Within PET-OMat-S (machine-learned potential), V<sub>4</sub>Mo<sub>2</sub>N<sub>3</sub> (space group C2) is found to have a formation energy per atom of -0.8 eV per atom.

Within r2SCAN, Mg<sub>2</sub>YSi<sub>2</sub> (space group P4/mmm) (+1.6% biaxial strain in the (001) plane, other dimensions held) is found to have a softest optical mode frequency at q = 0 (negative if unstable) of 134.7 cm-1.

Within r2SCAN, Ta2RhCo (space group P4/mmm) is found to have an atomic volume of 15 A^3/atom.

TaNb<sub>2</sub>S<sub>6</sub>H<sub>3</sub> (space group Cm) was studied in LDA, where its formation energy per atom equals -1.2 eV per atom.

As measured, PdAl (phase not stated) has a formation enthalpy of -39 kcal/mol (298 K). Within RPA@r²SCAN, CsCl-type PdAl is found to have a formation energy per atom of -0.9 eV per atom.

Ir<sub>2</sub>RhPt (space group I-4m2) was studied in SevenNet-0 (machine-learned potential), where its atomic volume equals 15 A^3/atom.

Within r²SCAN+D3(BJ), CaMn2O8 (space group P-3m1) is found to have a m<sub>e</sub>* of 1.79 mₑ.

Sc<sub>2</sub>SeP (space group R-3m) was studied in HSE06, where its bulk modulus equals 95 GPa.

Within r2SCAN, Ni<sub>5</sub>Cu (space group P4/mmm) is found to have a magnetization M of 0.6 μ_B/atom.

Co<sub>3</sub>Si (space group Pm-3m) was studied in PBEsol+SOC, where its magnetization M equals 0.7 μ_B/atom.

Within SG4, LaCuTe (space group P-6m2) is found to have a density of states N(E) averaged over approximately E<sub>F</sub> ± 0.2 eV of 0.219 states/eV per atom, a direction-averaged ω<sub>p</sub> of 1.681 eV, a Drude ħω_p (ab-plane component) of 1.721 eV, an intraband plasma energy for polarisation parallel to the c axis of 1.599 eV, a directionally averaged resistivity–mean free path product of 80.69 10⁻¹⁶ Ω m² and an ab-plane ρ × λ of 85.72 10⁻¹⁶ Ω m².

Within r²SCAN+rVV10, NbPt2Al (space group P4/mmm) is found to have a density of states N(E) averaged over approximately E<sub>F</sub> ± 0.2 eV of 0.609 states/eV per atom, an average v<sub>F</sub> of 4.364 10⁵ m/s, a direction-averaged ω<sub>p</sub> of 5.812 eV, a Drude ħω_p (ab-plane component) of 6.157 eV, an intraband plasma energy for polarisation parallel to the c axis of 5.052 eV and a directionally averaged resistivity–mean free path product of 9.235 10⁻¹⁶ Ω m².